At the HSE06@PBE level, GaSrGeH in #156 ((10-10) plane strained biaxially by -1%) shows a calculated smallest direct gap of 0.964 eV.
According to HSE06@PBE, a two-dimensional crystal of WSeTe (uniaxially strained by +1% along a shortest lattice vector, transverse dimensions unchanged) has a calculated smallest direct gap of 1.824 eV.